Calculated properties

| formula | symmetry | functional | remark | result |
|---|---|---|---|---|
| TbTiSi | P4/nmm, no. 129 | DFT (r2SCAN) | - | mean interband ε″ (800–2500 nm) 21 |
| Pt8Cu2Sb | C2/m | DFT (r2SCAN) | - | unsigned quadrupole coupling constant (QCC) of Sb 97.4 MHz; maximum antimony nuclear quadrupole resonance (NQR) frequency 27.9 MHz |
| LaSbAs2 | Cm, no. 8 | r²SCAN+rVV10 | - | density of states at the Fermi level with spin-orbit coupling 0.016 per eV per atom |
| Ag9InGa2 | P4/mmm | DFT (r2SCAN) | - | mean interband ε″ (800–2500 nm) 27 |
| C16H26FeSe2Si2 | P-1 | r²SCAN+rVV10 | - | electron effective mass along a direction 2° from [001] 4.5 m₀ |
| Rb2HgI2Cl2 | P2_1/m, no. 11 | r²SCAN+rVV10 | - | n(Rb 4p) per atom summed over filled states 6.0; occupied Rb 4p band center relative to the valence band maximum -9.33 eV; n(Hg 5d) per atom summed over filled states 10; occupied Hg 5d band center relative to the valence band maximum -5.70 eV; n(I 5p) per atom summed over filled states 5.5; occupied I 5p band center relative to the valence band maximum -0.93 eV |
| TiTaNi6 | P-6m2 | DFT (r2SCAN) | metallic, and in good metals electrons carry most of the heat | bulk modulus divided by modulus of rigidity 2.34; longitudinal wave velocity 5.92 km s⁻¹; S-wave velocity V_S 3.09 km s⁻¹; average sound velocity 3.45 km s⁻¹; Debye characteristic temperature 453 K; amorphous limit of the lattice thermal conductivity 1.3 W m⁻¹ K⁻¹ |
| La2Mn3FeGe4 | P-4m2, no. 115 | DFT (r2SCAN) | - | max. atomic-sphere spin moment m_s 3.76 Bohr magnetons |
| Cs2CaIBr3 | Immm, no. 71 | r²SCAN+rVV10 shifted to the HSE06 gap | - | absorption threshold for vertical transitions at α = 1 μm⁻¹ 5.47 eV; theoretical optical absorption onset relative to E_g 0.21 eV; absorption threshold for vertical transitions at α = 10 μm⁻¹ 5.99 eV; linear absorption coefficient (direct transitions, 589 nm) 0.00 per μm; η_max of an ideal 0.5 μm thick solar cell (direct transitions only) 0.0 % |
| ZrRuGa | P-62m, no. 189 | DFT (r2SCAN) | - | mean interband ε″ (800–2500 nm) 33 |
| BaMgBi3 | Pbcm, no. 57 | r²SCAN+rVV10 | - | density of states at the Fermi level with spin-orbit coupling 0.46 per eV per atom |
| TbPd2Ge2 | I4/mmm | DFT (r2SCAN) | - | Tb 5d PDOS at E_F (states/eV/Tb atom) 0.67; Pd 4d PDOS at E_F (states/eV/Pd atom) 0.35; Ge 4s PDOS at E_F (states/eV/Ge atom) 0.047; Ge 4p PDOS at E_F (states/eV/Ge atom) 0.34 |